r2SCAN gives WCoP₂ (P6₃/mmc) a calculated band gap of 0.00 eV.